Computed values

crystal & case & functional & remark & result \\
\hline
h-BN-like Al0.75Sc0.25N with 12.5% Si and 4.17% compensating vacancies on the cation sublattice, constrained to be planar & stress-free, one quasi-random Al28Sc12Si6N48 cell & r2SCAN+rVV10 & not checked against measurements & a-axis lattice parameter 3.377 Å; c 4.256 Å \\
bare Cu(111) & bis(cyclopentadienyl)ruthenium adsorbed on a full inhibitor layer of pyridine (bound by pyridine → C5H4N* + ½ H2; 4.7 per nm²), 1.48 nm² cell & rev-vdW-DF2//r2SCAN+rVV10 & not checked against measurements & E_ads of the molecule (negative = bound) -0.52 eV \\
bare (0001) face of ruthenium & reaction [C4H7O]* + HfCp(NMe2)3 → NMe2* + [C4H7O]Hf(C5H5)(NMe2)2* (HfCp(NMe2)3 = (cyclopentadienyl)tris(dimethylamido)hafnium) at a full inhibitor layer of butanal (bound by butanal → C4H7O* + ½ H2; 3.8 per nm²), 1.57 nm² cell, gas at 10 Pa & transition-state theory on optB88-vdW//r2SCAN+rVV10 & not checked against measurements; a product has no bond to the surface, and might desorb; an unconfirmed saddle; with estimated vibrations & log10 of net reaction events per site per second at 150 °C, disregarding competing reactions -28.0; log10 of net reaction events per site per second at 250 °C, disregarding competing reactions -24.0; log10 of net reaction events per site per second at 350 °C, disregarding competing reactions -21.2 \\
the gas-phase dissociative ionization e⁻ + ZrCl2(OtBu) → ZrCl2 + OtBu⁺ (rearranged) + 2 e⁻ & - & PBE0-D3(BJ)//ωB97X-D3(BJ) & not checked against measurements & thermodynamic energy threshold E_thr at 0 K 11.15 eV \\